tetragonal NbMoCr2C2 (P4mm); DFT-r2SCAN (remark: doubtful); average distance between each Cr atom and its closest neighbour: 1.933 Å